Q: What does PBEsol+SOC give for Sc3CoIn2 (P4/mmm) (+2.4% biaxial strain in the (110) plane, other dimensions held)?
A: The density of states within about 0.2 eV of the Fermi level is 0.566 states/eV per atom, the largest spin moment on one atom is 0.853 μB and the largest orbital moment on one atom, in size is 0.042 μB.

Task: estimate the revTPSS result for Pd7In (Fm-3m).
Answer: formation energy -0.24 eV per atom